Relaxed structures from a DFT study of randomly placed Sb atoms on Al sites in Al (Fm-3m); 2.9 per 100 lattice sites

They can include metastable forms, forms that only their symmetry keeps from distorting, and reference structures, such as a clean host or a free molecule. Many lattices were held, and may come from another functional. Learned potentials proposed many of the starting structures, and made any amorphous part.

A periodic cell (202 Al and 6 Sb atoms), relaxed in PBEsol with the lattice free:
208
Lattice="4.0275 -10.1077 10.0891 4.0644 -8.1318 -12.1675 14.1505 6.0765 -0.01" pbc="T T T"
Al 5.988 -8.031 -10.064
Al 12.204 -6.071 -10.129
Al 10.14 -4.013 -10.094
Al 14.132 -3.982 -10.124
Al 18.256 -4.012 -10.101
Al 16.199 -2.041 -10.132
Al 8.121 -5.988 -10.036
Al 4.04 -8.106 -8.083
Al 8.119 -8.056 -8.075
Al 12.165 -8.126 -8.075
Al 6.089 -6.057 -8.111
Al 10.161 -6.063 -8.094
Al 12.145 -4.05 -8.107
Al 8.121 -4.027 -8.096
Al 16.179 -4.026 -8.065
Al 14.147 -2.027 -8.115
Al 16.173 -0.01 -8.106
Al 10.199 -10.156 -8.048
Al 6.019 -10.146 -8.023
Al 14.104 -6.103 -8.038
Al 18.271 -6.125 -8.027
Al 4.117 -6.103 -6.172
Al 14.086 0 -6.169
Al 6.092 -12.196 -6.063
Al 10.121 -12.175 -6.104
Al 8.106 -10.149 -6.122
Al 12.16 -10.147 -6.076
Al 6.089 -8.122 -6.095
Al 10.13 -8.113 -6.084
Al 14.163 -8.142 -6.071
Al 18.211 -8.14 -6.089
Al 8.11 -6.083 -6.089
Al 12.129 -6.102 -6.067
Al 16.179 -6.102 -6.105
Al 6.123 -4.062 -6.135
Al 10.131 -4.067 -6.095
Al 14.139 -4.076 -6.089
Al 18.2 -4.081 -6.067
Al 16.168 -2.092 -6.134
Al 8.139 -2.041 -6.135
Al 12.137 -2.046 -6.11
Al 4.145 -4.082 -4.194
Al 6.166 -2.05 -4.183
Al 8.145 -0.06 -4.176
Al 10.122 -14.171 -4.1
Al 8.108 -12.164 -4.085
Al 16.184 -12.166 -4.092
Al 12.118 -12.137 -4.084
Al 6.101 -10.169 -4.08
Al 10.11 -10.136 -4.088
Al 14.168 -10.146 -4.071
Al 18.2 -10.133 -4.088
Al 4.122 -8.194 -4.064
Al 8.098 -8.133 -4.089
Al 12.14 -8.123 -4.07
Al 16.182 -8.115 -4.084
Al 20.21 -8.107 -4.081
Al 6.087 -6.117 -4.092
Al 10.113 -6.109 -4.07
Al 14.162 -6.1 -4.082
Al 18.195 -6.093 -4.081
Al 8.123 -4.082 -4.09
Al 12.12 -4.106 -4.078
Al 16.17 -4.066 -4.075
Al 10.143 -2.061 -4.098
Al 14.083 -2.122 -4.068
Al 12.158 -0.026 -4.086
Sb 16.173 -0.016 -4.078
Al 14.049 2.074 -4.083
Al 6.122 -0.045 -2.159
Al 8.088 -18.177 -2.069
Al 9.995 -16.065 -2.064
Al 12.119 -14.156 -2.058
Al 8.049 -14.122 -2.06
Al 6.06 -12.149 -2.059
Al 10.112 -12.148 -2.062
Al 14.141 -12.129 -2.055
Al 18.217 -12.103 -2.073
Al 8.103 -10.145 -2.063
Al 12.131 -10.127 -2.062
Al 16.179 -10.122 -2.07
Al 20.223 -10.109 -2.063
Al 6.1 -8.146 -2.051
Al 10.123 -8.132 -2.058
Al 14.155 -8.108 -2.066
Al 18.196 -8.104 -2.065
Al 8.125 -6.139 -2.06
Al 12.132 -6.103 -2.058
Al 16.176 -6.089 -2.07
Al 6.182 -4.168 -2.061
Al 10.11 -4.087 -2.06
Al 18.208 -4.08 -2.052
Sb 4.038 -2.154 -2.085
Al 8.116 -2.051 -2.086
Al 12.116 -2.105 -2.054
Al 10.161 -0.09 -2.071
Al 14.114 4.067 -2.077
Al 16.203 -14.059 -2.012
Al 4.13 -6.137 -2.014
Al 1.912 -4.096 -1.988
Al 14.14 -4.106 -2.048
Al 16.172 -2.132 -1.995
Al 14.051 -0.058 -1.996
Al 12.087 2.03 -2.021
Al 14.141 -10.106 -0.055
Al 16.168 -8.097 -0.059
Al 18.193 -6.079 -0.053
Al 12.086 -0.107 -0.055
Al 16.152 -0.076 -0.055
Al 14.132 1.984 -0.069
Al 12.154 4.144 -0.054
Al 8.052 -16.16 -0.016
Al 10.103 -14.143 -0.03
Al 8.087 -12.135 -0.039
Al 12.13 -12.139 -0.045
Al 16.172 -12.095 -0.034
Al 6.072 -10.13 -0.041
Al 10.117 -10.133 -0.039
Al 18.202 -10.113 -0.045
Al 4.058 -8.132 -0.02
Al 8.11 -8.132 -0.033
Al 12.132 -8.108 -0.04
Al 20.209 -8.084 -0.042
Al 6.115 -6.145 -0.016
Al 10.129 -6.106 -0.036
Al 14.145 -6.091 -0.04
Al 4.046 -4.24 -0.009
Al 8.131 -4.116 -0.03
Al 12.121 -4.077 -0.026
Al 16.171 -4.092 -0.023
Al 6.217 -2.109 -0.021
Al 10.08 -2.073 -0.023
Al 14.134 -2.092 -0.031
Al 1.842 -2.04 -0.002
Al 8.076 -0.056 0.035
Sb 4.027 0.251 -0.021
Al 10.102 2.033 -0.002
Al 6.121 2.194 0.098
Al 16.158 -10.096 1.946
Al 18.178 -8.076 1.941
Al 8.094 -14.142 1.973
Al 6.063 -12.121 1.961
Al 10.11 -12.131 1.977
Al 14.165 -12.121 1.97
Al 8.085 -10.117 1.981
Al 12.136 -10.115 1.975
Al 6.059 -8.111 1.987
Al 10.124 -8.105 1.984
Al 14.14 -8.09 1.973
Al 4.027 -6.113 2.023
Al 8.121 -6.113 1.988
Al 12.131 -6.076 1.986
Al 16.153 -6.073 1.963
Al 1.899 -4.166 2.014
Al 6.145 -4.171 2.01
Al 10.108 -4.058 1.996
Al 14.136 -4.055 1.985
Al 18.193 -4.058 1.97
Al 8.076 -2.074 2.045
Al 16.184 -2.065 1.987
Al 12.106 -2.032 2.003
Al 10.031 -0.087 2.034
Al 14.183 -0.131 1.997
Sb 12.139 2.006 2.043
Sb 4.022 -2.138 2.055
Al 6.176 0.059 2.104
Al 6.045 -14.107 3.913
Al 8.086 -12.119 3.996
Al 6.041 -10.109 3.991
Al 10.11 -10.108 3.969
Al 14.182 -10.12 3.968
Al 4.029 -8.101 4.016
Al 8.062 -8.084 3.975
Al 12.14 -8.083 4.003
Al 16.166 -8.072 3.955
Al 6.056 -6.087 4.028
Al 10.106 -6.05 3.988
Al 14.148 -6.049 3.987
Al 18.15 -6.049 3.955
Al 8.093 -4.059 4.035
Al 12.121 -4.015 3.995
Al 16.152 -4.039 3.992
Al 14.147 -2.04 4.033
Al 16.164 -0.029 4.042
Al 4.026 -4.135 4.112
Al 10.09 -2.038 4.054
Al 12.118 -0.08 4.12
Al 5.964 -12.156 5.936
Al 10.046 -8.058 5.919
Al 14.228 -8.086 5.947
Al 8.055 -10.064 5.958
Al 6.04 -8.068 6.019
Al 8.068 -6.018 6.001
Al 12.123 -5.976 5.956
Al 16.145 -6.023 6.008
Al 10.096 -4.021 6.043
Al 14.146 -4.014 6.029
Al 18.147 -4.017 5.988
Al 16.154 -2.005 6.04
Al 4.033 -6.09 6.082
Al 12.122 -2.039 6.084
Al 8.096 -7.985 7.948
Al 5.927 -10.053 7.98
Sb 12.121 -8.048 8.016
Al 16.18 -3.979 8.048
Al 4.005 -8.041 8.066
Al 10.03 -5.96 8.064
Al 14.202 -5.956 8.053

A periodic cell (202 Al and 6 Sb atoms), relaxed in PBEsol with the lattice free:
208
Lattice="4.0337 -8.0932 -12.1273 -12.1503 4.036 -8.0942 8.1052 12.1474 -4.0347" pbc="T T T"
Al -0.011 8.087 -24.247
Al -4.053 2.017 -22.224
Al -2.075 4.063 -22.205
Al -0.029 6.081 -22.21
Al -6.116 -2.013 -20.208
Al -4.066 -0.013 -20.198
Al -2.086 2.022 -20.174
Al -4.079 4.038 -20.214
Al -0.049 4.06 -20.184
Al -2.056 6.072 -20.217
Al 1.988 6.076 -20.172
Al -0.03 8.089 -20.211
Al -0.067 10.113 -18.251
Al -6.117 -4.058 -18.183
Al -8.129 -2.037 -18.208
Al -4.086 -2.018 -18.172
Al -6.098 -0.008 -18.194
Al -2.081 -0.007 -18.154
Al -4.083 2.011 -18.186
Al -0.022 2.028 -18.184
Al 4.06 2.024 -18.165
Al -2.059 4.035 -18.203
Al 2.012 4.037 -18.188
Al 6.08 4.049 -18.175
Al -4.077 6.062 -18.223
Al -0.041 6.051 -18.207
Al 4.06 6.07 -18.196
Al -2.074 8.084 -18.222
Al 2.001 8.071 -18.203
Al 2.021 6.001 -16.25
Al -0.088 8.065 -16.276
Al 4.13 8.115 -16.255
Al 1.939 10.113 -16.321
Al -4.078 -4.061 -16.176
Al -6.115 -2.049 -16.196
Al -2.026 -2.008 -16.154
Al -8.142 -0.019 -16.223
Al -4.079 0 -16.16
Al 0.019 0.017 -16.186
Al 4.051 0.001 -16.163
Al -6.11 2.027 -16.214
Al -2.036 2.024 -16.197
Al 2.031 2.028 -16.173
Al 6.078 2.021 -16.156
Al -0.018 4.027 -16.199
Al 4.062 4.038 -16.179
Al -4.081 4.052 -16.222
Al 8.086 4.055 -16.156
Al -2.066 6.036 -16.221
Al 6.08 6.066 -16.178
Al -4.078 8.071 -16.203
Al -2.074 10.116 -16.204
Al -0.004 -4.026 -16.128
Al 2.025 -1.988 -16.14
Al -6.164 -0.002 -14.267
Al -4.083 2.085 -14.25
Al -4.163 10.097 -14.26
Al -0.042 10.148 -14.275
Al -2.061 12.216 -14.259
Al -2.006 -4.058 -14.18
Al -4.06 -2.084 -14.246
Al 0.016 -2.015 -14.153
Al -1.949 0.019 -14.226
Al -8.108 2.011 -14.193
Al 0.021 2.041 -14.174
Al 4.046 2.028 -14.153
Al -6.118 4.045 -14.184
Al -2.046 4.024 -14.202
Al 6.095 4.024 -14.153
Al 2.039 4.053 -14.167
Al -4.095 6.037 -14.203
Al -0.052 5.978 -14.201
Al 4.132 5.993 -14.159
Al 8.093 6.068 -14.152
Al -2.036 8.007 -14.226
Al -6.12 8.069 -14.192
Sb 2.056 8.08 -14.174
Al -0.025 -6.078 -14.126
Al 2.018 -4.029 -14.117
Al 4.048 -1.993 -14.115
Al 2.023 0.018 -14.146
Al 6.069 0.006 -14.139
Al 8.086 2.027 -14.136
Al 10.111 4.058 -14.138
Al 6.086 8.068 -14.144
Al -8.127 0.013 -12.202
Sb -4.041 0.014 -12.169
Al -10.145 2.037 -12.177
Al -4.072 4.034 -12.186
Al -6.13 6.046 -12.172
Al -2.055 6.003 -12.217
Al -4.179 8.01 -12.201
Sb -2.107 10.2 -12.225
Al 2.022 -6.078 -12.13
Al 0.008 -4.073 -12.134
Al 4.031 -4.039 -12.126
Al -1.938 -2.083 -12.149
Al 2.014 -2.014 -12.132
Al 6.062 -2.018 -12.117
Al -0.004 0.014 -12.135
Al 4.044 0.01 -12.133
Al 2.024 2.026 -12.136
Al 6.073 2.019 -12.14
Al -6.163 2.076 -12.136
Al -1.94 2.109 -12.142
Al 0.029 4.049 -12.143
Al 4.079 4.021 -12.13
Al 8.086 4.046 -12.14
Al -8.144 4.056 -12.147
Al 2.075 5.989 -12.087
Al 6.091 6.053 -12.119
Al 10.095 6.074 -12.145
Al 0.027 8.03 -12.114
Al 8.103 8.088 -12.129
Al -6.071 10.119 -12.131
Al -4.157 12.233 -12.107
Al -0.02 12.163 -12.096
Al -2.026 14.152 -12.112
Al 4.126 8.081 -12.046
Al 2.009 10.192 -12.048
Al -8.184 2.022 -10.171
Al -6.136 4.089 -10.172
Al 2.008 -4.058 -10.127
Al 0.014 -2.057 -10.123
Al 4.034 -2.025 -10.128
Al -6.159 -0.097 -10.134
Al -1.938 0.005 -10.065
Al 2.032 -0.01 -10.137
Al 6.06 -0.001 -10.124
Al 0.018 2.043 -10.085
Al 4.075 2.011 -10.134
Al -3.986 2.134 -10.142
Al -10.141 4.042 -10.1
Al 2.076 4.016 -10.111
Al 6.072 4.041 -10.117
Al -1.996 4.114 -10.12
Al -4.145 5.984 -10.135
Al 0.11 5.998 -10.109
Al -8.103 6.085 -10.09
Al 4.063 6.055 -10.1
Al 8.086 6.076 -10.114
Al -6.077 8.071 -10.087
Al 2.035 8.088 -10.102
Al 6.097 8.097 -10.086
Al 4.056 10.095 -10.075
Al -3.95 -2.041 -10.047
Sb -2.035 7.983 -9.984
Al -4.175 10.161 -10.027
Al 0.08 10.167 -10.002
Al 2.073 12.109 -9.98
Al -2.049 12.179 -10.007
Al -0.061 14.166 -10.014
Al 2.101 2.013 -8.155
Al -1.981 -2.057 -8.068
Al 2.031 -2.047 -8.113
Al -3.977 -0.065 -8.097
Al 0.036 -0.068 -8.141
Al 4.052 -0.01 -8.118
Sb -6.056 2.036 -8.058
Al 6.047 2.022 -8.106
Al -2.086 2.05 -8.137
Al -8.186 4.105 -8.071
Al -3.982 4.139 -8.053
Al 0.034 4.099 -8.123
Al 4.06 4.051 -8.1
Al -6.095 6.041 -8.058
Al 2.071 6.071 -8.072
Al 6.043 6.07 -8.116
Al 4.055 8.092 -8.075
Al 8.081 8.114 -8.098
Al 6.074 10.103 -8.053
Al -1.986 6.014 -7.958
Al -4.155 8.084 -7.979
Al 0.112 8.085 -7.975
Al 2.064 10.106 -8.023
Al -2.027 10.173 -8.018
Al 4.077 12.127 -8.029
Al 0.019 12.153 -8.026
Al 1.997 -4.043 -6.084
Al 0.001 -2.013 -6.069
Al 2.087 -0.06 -6.09
Sb 0.004 2.015 -6.052
Al 4.014 2.025 -6.075
Al -2.001 8.102 -6.062
Al 6.066 8.111 -6.06
Al -2.073 -0.084 -6.045
Al -3.949 2.022 -5.97
Al -6.064 4.114 -5.983
Al -2.063 4.099 -5.974
Al 2.105 4.118 -6.044
Al 0.039 6.049 -6.02
Al -4.051 6.097 -6.016
Al 4.083 6.089 -6.048
Al 2.072 8.083 -6.012
Al 4.063 10.117 -6.03
Al 8.088 10.122 -6.037
Al 6.077 12.136 -6.02
Al -0.014 -0.06 -3.965
Al -6.055 2.028 -4.045
Al 2.085 2.052 -3.964
Al 4.074 4.07 -4.018
Al 2.058 6.087 -4.003
Al 4.072 8.098 -4.015
Al 6.047 10.154 -4.016
Al -2.061 2.025 -3.922
Al 0.024 4.122 -3.94
Al 0.01 2.028 -2.01
Al 2.044 4.069 -1.984

A periodic cell (202 Al and 6 Sb atoms), relaxed in PBEsol with the lattice free:
208
Lattice="0.0121 8.103 12.1215 -0.0238 -12.1384 8.0702 16.1935 0.0294 -0.0034" pbc="T T T"
Al 0.003 -2.034 1.857
Sb 4.164 -2.004 1.929
Al 1.979 0.129 1.95
Al 14.136 0.094 1.945
Al 8.084 -2 2.023
Al 12.066 -2.005 1.954
Al 10.101 0.026 2.012
Al 6.184 0.101 2.022
Al 2.057 -6.084 4.045
Al 6.13 -6.059 4.046
Al 10.073 -6.062 4.044
Al 16.174 -4.204 4.039
Al 12.034 -4.06 4.046
Al 8.116 -4.024 4.049
Al 10.122 -1.995 4.038
Sb 14.195 -2 4.031
Al 12.063 0.08 4.048
Al 16.161 0.228 4.043
Al 14.094 2.051 4.045
Al 14.072 -5.975 4.117
Al 4.111 -4.138 4.096
Sb 1.867 -2.013 4.137
Al 6.136 -2.006 4.115
Al 8.131 0.02 4.058
Al 4.105 0.119 4.102
Al 6.138 2.039 4.058
Al 2.043 2.07 4.052
Al 10.109 2.07 4.051
Al 14.106 -8.055 6.04
Al 6.106 -8.067 6.058
Al 10.072 -8.082 6.075
Al 2.03 -7.981 6.15
Al 4.09 -6.073 6.105
Al 8.106 -6.054 6.06
Al 12.069 -6.051 6.087
Al 16.164 -6.029 6.13
Al 6.112 -4.046 6.083
Al 10.092 -4.031 6.076
Al 4.12 -2.011 6.096
Al 8.122 -2.001 6.076
Al 12.066 -1.991 6.122
Al 6.112 0.034 6.082
Al 10.111 0.036 6.08
Al 2.033 0.118 6.15
Al 14.143 0.103 6.141
Al 8.118 2.047 6.065
Al 4.091 2.059 6.104
Al 12.115 2.067 6.08
Al 16.173 2.086 6.107
Al 2.036 3.993 6.143
Al 6.114 4.055 6.078
Al 14.139 4.07 6.073
Al 2.035 -4.139 6.16
Al 14.125 -4.062 6.162
Al 16.152 -1.98 6.255
Al 2.002 -10.105 7.989
Al 6.107 -10.085 8.075
Al 10.092 -10.094 8.065
Al 14.096 -10.067 8.059
Al 4.08 -8.089 8.091
Al 8.095 -8.072 8.084
Al 12.096 -8.073 8.072
Al 16.137 -8.065 8.064
Al 6.109 -6.062 8.073
Al 10.089 -6.052 8.096
Al 14.105 -6.075 8.074
Al 4.087 -4.03 8.082
Al 8.101 -4.03 8.086
Al 12.091 -4.036 8.095
Al 16.17 -4.028 8.112
Al 2.059 -1.997 8.064
Al 6.101 -2.007 8.086
Al 10.094 -2 8.092
Al 14.103 -1.985 8.116
Al 4.086 0.015 8.078
Al 8.097 0.022 8.078
Al 12.116 0.042 8.099
Al 16.185 0.067 8.117
Al 2.039 2.042 8.129
Al 6.102 2.046 8.081
Al 10.112 2.051 8.08
Al 14.149 2.078 8.104
Al 4.08 4.066 8.103
Al 8.125 4.061 8.072
Al 12.125 4.08 8.076
Al 16.179 4.094 8.092
Al 2.024 -6.066 8.166
Al 16.132 -10.055 10.039
Al 2.016 -8.191 10.012
Al 4.132 -6.058 10.04
Al 16.092 -6.068 10.038
Al 2.039 -3.961 10.042
Al 4.068 -10.127 10.069
Al 8.122 -10.069 10.1
Al 12.08 -10.082 10.085
Al 6.091 -8.092 10.096
Al 10.104 -8.06 10.098
Al 14.103 -8.082 10.092
Al 8.085 -6.053 10.106
Al 12.114 -6.052 10.101
Al 6.101 -4.024 10.085
Al 10.096 -4.033 10.103
Al 14.118 -4.039 10.061
Al 4.082 -1.997 10.086
Al 8.102 -2.005 10.095
Al 12.09 -2.01 10.082
Al 16.185 -1.99 10.058
Al 2.053 -0.016 10.078
Al 6.099 0.015 10.092
Al 10.087 0.024 10.073
Al 14.144 0.031 10.101
Al 0 2.041 10.08
Al 4.08 2.01 10.065
Al 8.105 2.045 10.087
Al 12.116 2.062 10.075
Al 2.031 4.071 10.068
Al 6.114 4.056 10.079
Al 10.12 4.072 10.084
Al 14.144 4.106 10.078
Al 4.086 6.078 10.108
Al 8.154 6.094 10.058
Al 12.121 6.101 10.101
Al 16.168 6.097 10.092
Al 14.114 -2.053 12.015
Al 0.053 -0.008 12.021
Al 12.05 0.024 12.034
Al 2.043 2.03 12.041
Al 14.143 2.099 12.011
Al 4.083 3.977 12.016
Al 6.194 6.093 12.022
Al 4.126 -8.16 12.111
Al 8.085 -8.057 12.119
Al 12.108 -8.057 12.118
Al 16.087 -8.144 12.112
Sb 2.015 -6.102 12.095
Al 6.062 -6.057 12.117
Al 10.098 -6.05 12.114
Al 14.148 -6.048 12.114
Al 4.136 -3.981 12.099
Al 8.087 -4.035 12.114
Al 12.107 -4.043 12.097
Al 16.111 -3.99 12.057
Al 2.046 -2.04 12.114
Al 6.117 -1.988 12.093
Al 10.092 -2.019 12.105
Al 4.072 0.023 12.097
Al 8.118 0.02 12.108
Al 6.112 2.023 12.095
Al 10.102 2.055 12.088
Al 8.116 4.062 12.094
Al 12.106 4.08 12.087
Al 16.188 4.061 12.055
Al 1.997 6.06 12.055
Al 10.097 6.102 12.106
Al 14.134 6.093 12.117
Al 16.173 -2.069 14.043
Al 10.098 -8.06 14.131
Al 8.082 -6.053 14.131
Al 12.119 -6.041 14.123
Al 2.045 -4.052 14.131
Al 6.104 -4.026 14.132
Al 10.084 -4.046 14.129
Al 14.115 -4.007 14.119
Al 12.051 -2.073 14.128
Al 4.139 -1.985 14.068
Al 8.1 -1.999 14.129
Al 6.106 0.036 14.116
Al 10.132 0.011 14.128
Sb 14.127 0.033 14.127
Al 2.025 0.08 14.051
Al 8.14 2.016 14.128
Al 0.044 2.052 14.077
Al 4.092 2.053 14.106
Al 12.036 2.114 14.121
Al 2.021 3.96 14.064
Al 6.188 3.982 14.129
Al 14.149 3.988 14.056
Al 10.078 4.09 14.121
Al 4.132 -6.073 14.19
Al 16.09 -6.047 14.182
Al 2.017 -6.045 16.135
Al 10.11 -6.043 16.134
Al 8.093 -4.019 16.142
Al 6.076 -1.997 16.141
Al 8.104 0.006 16.149
Al 4.145 0.104 16.143
Al 6.107 -6.066 16.17
Al 14.099 -6.039 16.155
Al 4.132 -4.084 16.165
Al 16.108 -4.073 16.161
Al 12.109 -4.026 16.157
Al 14.155 -2.058 16.212
Sb 2.035 -1.974 16.167
Al 10.092 -2.011 16.16
Al 12.046 0.023 16.222
Al 16.178 0.151 16.238
Al 2.004 -4.1 18.202
Al 6.108 -4.02 18.166
Al 10.105 -4.013 18.162
Al 14.117 -4.04 18.198
Al 4.143 -1.956 18.203
Al 8.094 -2.001 18.17
Al 12.11 -2 18.173
Al 16.105 -1.981 18.224
Al 4.069 -3.947 20.099
Al 8.11 -4.008 20.178
Al 12.094 -4.006 20.181
Al 16.148 -3.989 20.158
